Calculated properties

C7H7MnN7O (Cc), (010) surface, ending in N over H, N (out of CN), H (out of CH2), HN (out of CHN), C (out of CHN), CH (out of CH2), C (out of CN), 2 H, C and N, from the bulk band edges / HSE06 / VBM depth below vacuum: 6.09 eV
half-Heusler LiAlSi(311) slab, top layer half a plane of Li, then Al, from the bulk band edges / HSE06 / VBM depth below vacuum: 3.38 eV
Mg2PN3 (Cmc21), (100) surface, ending in Mg over N, from the bulk band edges / r2SCAN / VBM depth below vacuum: 3.79 eV
LiLa4CuO8(131) slab (No. 65), top layer half a plane of O, then 2 La, from the bulk band edges / r2SCAN / VBM depth below vacuum: 5.63 eV
NbP2S8 (P-4n2), (101) surface, ending in half a plane of S over S, from the bulk band edges / HSE06 / VBM depth below vacuum: 6.43 eV
Ga2SeS2(110) slab (No. 109), top layer Ga, then half a plane of S and Se, from the bulk band edges / r²SCAN+rVV10 / VBM depth below vacuum: 6.12 eV
Zn2Ni3O8 (C2/m), (110) surface, ending in O over O and Zn, from the bulk band edges / HSE06 / VBM depth below vacuum: 8.22 eV
CdBeS2(110) slab (No. 122), top layer S, then CdBe, from the bulk band edges / r2SCAN / VBM depth below vacuum: 6.38 eV
Tm2O3(110) slab (No. 206), top layer Tm, then 3 O, from the bulk band edges / r2SCAN (remark: 4f levels left out) / VBM depth below vacuum: 5.28 eV
wurtzite GaP(21-30) slab, top layer GaP, then GaP, from the bulk band edges / HSE06 / VBM depth below vacuum: 5.57 eV [experiment: GaP (F-43m): ionisation energy 6.05 eV]
LaPdSbO6(10-12) slab (No. 163), top layer 2 O, then 2 O and PdSb, from the bulk band edges / r2SCAN / VBM depth below vacuum: 6.98 eV
YScS3(001) slab (No. 62), top layer 2 S, then S, from the bulk band edges / HSE06 / VBM depth below vacuum: 6.59 eV